Simulation summary

Crystal  Case  Method  Remark  Result
a-In-Zn-O (cation ratio In:Zn = 1:2)  Zn atom (bonded to 4 O; 3.50 Å from the defect) at an O vacancy (charge +2; the missing O was bonded to 2 In and 2 Zn; nearest metals Zn at 2.2 Å, Zn at 2.7 Å, In at 2.8 Å, In at 3.0 Å and Zn at 3.1 Å)  LAK on r2SCAN geometries  such values missed their lab check; a learned potential made the glass  ⁶⁷Zn NQCC (C_Q) 25.7 MHz
amorphous In-Zn oxide (In:Zn = 1:5)  Zn atom (bonded to 4 O; 2.17 Å from the defect) at an O vacancy holding two H (charge +2; as one H on metal and a hydroxyl; the missing O was bonded to 4 Zn; nearest metals Zn at 1.9 Å, Zn at 2.0 Å, Zn at 2.2 Å, Zn at 2.4 Å and Zn at 2.7 Å)  LAK on r2SCAN geometries  such values missed their lab check; a learned potential made the glass; the sign means little, as η is near 1  ⁶⁷Zn NQCC (C_Q) 11.1 MHz
InGaZnO4 with an amorphous structure  Zn atom (bonded to 5 O; 3.57 Å from the defect) at an O vacancy holding one H (charge -1; as H on metal; the missing O was bonded to 3 In and 1 Zn; nearest metals In at 2.1 Å, In at 2.1 Å, In at 2.4 Å, Zn at 2.4 Å and Zn at 3.0 Å)  HSE06 on r2SCAN geometries  such values missed their lab check; a learned potential made the glass; it may ionize in a larger cell; metals trap two of the electrons, and in HSE06 such forms are almost never as stable as charge +1  ⁶⁷Zn NQCC (C_Q) 28.3 MHz
a-Ga-Zn-O (cation ratio Ga:Zn = 1:5)  Zn atom (bonded to 4 O; 3.98 Å from the defect) at an O vacancy (charge 0; the missing O was bonded to 2 Ga and 1 Zn; nearest metals Ga at 1.6 Å, Ga at 1.8 Å, Zn at 2.5 Å, Zn at 3.0 Å and Zn at 3.4 Å)  LAK on r2SCAN geometries  such values missed their lab check; a learned potential made the glass; the sign means little, as η is near 1  ⁶⁷Zn NQCC (C_Q) 7.9 MHz
amorphous In-Ga-Zn oxide (In:Ga:Zn = 2:1:3)  Zn atom (bonded to 4 O; 2.91 Å from the defect) at interstitial H (charge -1; as a hydroxyl; nearest metals Zn at 2.3 Å, Zn at 2.4 Å, Ga at 2.7 Å, Zn at 2.9 Å and Ga at 3.0 Å)  DFT-r2SCAN  such values missed their lab check; a learned potential made the glass; it may ionize in a larger cell; metals trap two of the electrons, and in HSE06 such forms are almost never as stable as charge +1; the sign means little, as η is near 1  ⁶⁷Zn NQCC (C_Q) -16.2 MHz; quadrupolar asymmetry parameter ηQ 0.98
a-In-Zn-O (cation ratio In:Zn = 1:3)  Zn atom (with a share of the trapped electrons; neighbours O at 1.98, 2.01 and 2.08 Å; nearest metal In at 2.68 Å; 1.86 Å from the defect) at an O vacancy holding one H (charge -1; as H on metal; the missing O was bonded to 1 In and 3 Zn; nearest metals Zn at 1.9 Å, Zn at 2.0 Å, Zn at 2.1 Å, In at 2.2 Å and Zn at 3.1 Å)  LAK on r2SCAN geometries  such values missed their lab check; a learned potential made the glass; it may ionize in a larger cell; metals trap two of the electrons, and in HSE06 such forms are almost never as stable as charge +1; the sign means little, as η is near 1  ⁶⁷Zn NQCC (C_Q) -18.1 MHz; quadrupolar asymmetry parameter ηQ 0.90
a-Ga-Zn-O (cation ratio Ga:Zn = 1:1)  Zn atom (bonded to 5 O; to 4 O without the defect; 3.96 Å from the defect) at an O vacancy holding two H (charge 0; as two H on metals; the missing O was bonded to 2 Ga and 1 Zn; nearest metals Ga at 1.8 Å, Ga at 2.1 Å, Zn at 2.1 Å, Ga at 3.5 Å and Zn at 3.7 Å)  DFT-r2SCAN  such values missed their lab check; a learned potential made the glass  ⁶⁷Zn NQCC (C_Q) 20.6 MHz; quadrupolar asymmetry parameter ηQ 0.67
a-In-Zn-O (cation ratio In:Zn = 2:1)  Zn atom (bonded to 4 O; to 5 O without the defect; 3.78 Å from the defect) at interstitial H (charge +1; as a hydroxyl; nearest metals Zn at 2.4 Å, Zn at 2.6 Å, In at 2.7 Å, In at 2.9 Å and In at 2.9 Å)  DFT-r2SCAN  such values missed their lab check; a learned potential made the glass  ⁶⁷Zn NQCC (C_Q) -20.9 MHz; quadrupolar asymmetry parameter ηQ 0.46
amorphous In-Ga-Zn-O (In:Ga:Zn = 3:1:1)  Zn atom (bonded to 4 O; to 3 O without the defect; 3.40 Å from the defect) at an O vacancy holding one H (charge +1; as H on metal; the missing O was bonded to 2 In and 2 Zn; nearest metals Zn at 1.5 Å, In at 2.2 Å, In at 2.3 Å, Zn at 2.3 Å and Zn at 3.4 Å)  HSE06 on r2SCAN geometries  such values missed their lab check; a learned potential made the glass  ⁶⁷Zn NQCC (C_Q) 32.2 MHz
a-In-Zn-O (cation ratio In:Zn = 1:1)  Zn atom (bonded to 4 O; 3.33 Å from the defect) at an O vacancy with one H 4.1 Å away (charge -1; as H on metal; the missing O was bonded to 2 In and 2 Zn; the metals nearest to the vacant site are Zn at 1.6 Å, In at 1.8 Å, In at 2.5 Å, In at 3.1 Å and Zn at 3.3 Å)  LAK on r2SCAN geometries  such values missed their lab check; a learned potential made the glass; metals trap two of the electrons, and in HSE06 such forms are almost never as stable as charge +1  ⁶⁷Zn NQCC (C_Q) 16.5 MHz
amorphous Ga-Zn oxide (Ga:Zn = 1:2)  Zn atom (bonded to 4 O at 1.86 to 2.03 Å), defect-free, quenched sample 4  LAK on r2SCAN geometries  such values missed their lab check; a learned potential made the glass; the sign means little, as η is near 1  ⁶⁷Zn NQCC (C_Q) 30.6 MHz
amorphous In-Ga-Zn-O (In:Ga:Zn = 1:3:6)  Zn atom (bonded to 4 O; 3.40 Å from the defect) at interstitial H (charge -1; as a hydroxyl; nearest metals Zn at 2.5 Å, Zn at 2.6 Å, In at 2.7 Å, In at 2.8 Å and In at 3.1 Å)  HSE06 on r2SCAN geometries  such values missed their lab check; a learned potential made the glass; metals trap two of the electrons, and in HSE06 such forms are almost never as stable as charge +1  ⁶⁷Zn NQCC (C_Q) -17.7 MHz
amorphous In-Ga-Zn-O (In:Ga:Zn = 1:1:4)  Zn atom (bonded to 5 O; to 4 O without the defect; 2.49 Å from the defect) at interstitial H (charge -1; as a hydroxyl; nearest metals Zn at 2.3 Å, Zn at 2.5 Å, Zn at 2.5 Å, Zn at 2.6 Å and Ga at 2.9 Å)  DFT-r2SCAN  such values missed their lab check; a learned potential made the glass; it may ionize in a larger cell; metals trap two of the electrons, and in HSE06 such forms are almost never as stable as charge +1; includes a lasting rearrangement of the glass  ⁶⁷Zn NQCC (C_Q) 17.7 MHz; quadrupolar asymmetry parameter ηQ 0.86
amorphous In-Ga-Zn-O (In:Ga:Zn = 1:4:1)  Zn atom (bonded to 5 O; 3.61 Å from the defect) at an O vacancy (charge 0; the missing O was bonded to 2 Ga and 1 Zn; nearest metals Ga at 1.5 Å, Ga at 1.6 Å, Zn at 2.2 Å, Zn at 3.6 Å and Zn at 3.6 Å)  LAK on r2SCAN geometries  such values missed their lab check; a learned potential made the glass  ⁶⁷Zn NQCC (C_Q) 22.6 MHz
amorphous In-Ga-Zn-O (In:Ga:Zn = 1:3:2)  Zn atom (bonded to 4 O; 3.60 Å from the defect) at an O vacancy (charge 0; the missing O was bonded to 2 Ga and 2 Zn; nearest metals Zn at 1.5 Å, Ga at 1.5 Å, Zn at 2.3 Å, Ga at 2.3 Å and Ga at 3.5 Å)  HSE06 on r2SCAN geometries  such values missed their lab check; a learned potential made the glass; the sign means little, as η is near 1  ⁶⁷Zn NQCC (C_Q) -18.7 MHz
amorphous In-Ga-Zn-O (In:Ga:Zn = 5:1:3)  Zn atom (bonded to 5 O; 2.48 Å from the defect) at interstitial H (charge -1; as a hydroxyl; nearest metals In at 2.3 Å, Zn at 2.5 Å, In at 2.5 Å, In at 2.7 Å and Zn at 3.0 Å)  HSE06 on r2SCAN geometries  such values missed their lab check; a learned potential made the glass; metals trap two of the electrons, and in HSE06 such forms are almost never as stable as charge +1; includes a lasting rearrangement of the glass  ⁶⁷Zn NQCC (C_Q) -24.6 MHz
amorphous In-Ga-Zn oxide (In:Ga:Zn = 3:1:2)  Zn atom (bonded to 5 O; 3.76 Å from the defect) at an O vacancy with one H 4.0 Å away (charge -1; as H on metal; the missing O was bonded to 2 In and 2 Zn; the metals nearest to the vacant site are In at 1.3 Å, In at 1.7 Å, In at 2.8 Å, Zn at 3.8 Å and Ga at 3.8 Å)  LAK on r2SCAN geometries  such values missed their lab check; a learned potential made the glass; metals trap two of the electrons, and in HSE06 such forms are almost never as stable as charge +1  ⁶⁷Zn NQCC (C_Q) 9.5 MHz
amorphous In-Ga-Zn-O (In:Ga:Zn = 2:3:1)  Zn atom (bonded to 5 O at 1.94 to 2.42 Å), non-defective cell, melt-quench realization 3  LAK on r2SCAN geometries  such values missed their lab check; a learned potential made the glass  ⁶⁷Zn NQCC (C_Q) 20.3 MHz
amorphous In-Ga-Zn-O (In:Ga:Zn = 3:2:1)  Zn atom (bonded to 5 O; 3.13 Å from the defect) at interstitial H (charge -1; as H on metal; nearest metals In at 1.8 Å, Zn at 2.1 Å, Ga at 2.7 Å, Zn at 3.1 Å and Ga at 3.5 Å)  LAK on r2SCAN geometries  such values missed their lab check; a learned potential made the glass; usually not the lowest form at this charge  ⁶⁷Zn NQCC (C_Q) 16.5 MHz
a-Ga-Zn-O (cation ratio Ga:Zn = 2:1)  Zn atom (bonded to 4 O; 2.93 Å from the defect) at interstitial H (charge +1; as a hydroxyl; nearest metals Ga at 2.5 Å, Ga at 2.6 Å, Ga at 2.7 Å, Zn at 2.9 Å and Ga at 2.9 Å)  DFT-r2SCAN  such values missed their lab check; a learned potential made the glass; includes a lasting rearrangement of the glass  ⁶⁷Zn NQCC (C_Q) -27.6 MHz; quadrupolar asymmetry parameter ηQ 0.36
amorphous In-Ga-Zn oxide (In:Ga:Zn = 10:1:1)  Zn atom (bonded to 4 O at 1.95 to 2.12 Å), defect-free, quenched sample 5  r2SCAN with semicore states  such values missed their lab check; a learned potential made the glass  ⁶⁷Zn NQCC (C_Q) -25.7 MHz
amorphous In-Ga-Zn oxide (In:Ga:Zn = 2:1:1)  Zn atom (bonded to 4 O; 3.74 Å from the defect) at an O vacancy with one H 3.1 Å away (charge -1; as H on metal; the missing O was bonded to 1 Ga and 2 Zn; the metals nearest to the vacant site are Zn at 1.6 Å, Ga at 1.6 Å, Zn at 2.2 Å, Zn at 2.6 Å and In at 3.3 Å)  HSE06 on r2SCAN geometries  such values missed their lab check; a learned potential made the glass; the structure isn't a minimum in HSE06; it may ionize in a larger cell; metals trap two of the electrons, and in HSE06 such forms are almost never as stable as charge +1  ⁶⁷Zn NQCC (C_Q) 21.5 MHz
amorphous In-Ga-Zn oxide (In:Ga:Zn = 2:1:2)  Zn atom (bonded to 4 O; 3.82 Å from the defect) at an O vacancy holding two H (charge 0; as two H on metals; the missing O was bonded to 1 In, 1 Ga and 1 Zn; nearest metals Ga at 1.7 Å, Zn at 2.1 Å, In at 2.2 Å, Zn at 3.4 Å and Ga at 3.5 Å)  LAK on r2SCAN geometries  such values missed their lab check; a learned potential made the glass; the sign means little, as η is near 1  ⁶⁷Zn NQCC (C_Q) -22.1 MHz
amorphous In-Ga-Zn oxide (In:Ga:Zn = 5:1:6)  Zn atom (bonded to 4 O at 1.92 to 2.03 Å), defect-free, quenched sample 5  LAK on r2SCAN geometries  such values missed their lab check; a learned potential made the glass  ⁶⁷Zn NQCC (C_Q) 18.4 MHz